With LDA, we obtain for Ti4NbN5 (R-3m) (+3% uniaxial strain along [0001], other dimensions held) a density of states within about 0.2 eV of the Fermi energy of 0.413 states/eV per atom, an energy relative to the unstrained structure of 13.37 meV/atom and an applied uniaxial stress (σ > 0 for tension) of 15.22 GPa.
With PBEsol, we obtain for CoK$_{2}$O$_{4}$Ti (Pmm2) (under 4 GPa) (remark: doubtful) a density of states within about 0.2 eV of the Fermi energy of 0.176 states/eV per atom, a spin polarization P close to the Fermi level of -3.58 % and a maximum site-projected spin moment of 0.261 μ_B.